First-principles data

C₅H₇S₂Br in #2 / r²SCAN+D4 / density 1.93 g/cm³ / energy above competing phases 69 meV/atom
NaSrSe2 in R-3m, no spin / r²SCAN / density 3.93 g/cm³ / cohesive energy 3.41 eV/atom / states at Fermi level 1.243 per eV per atom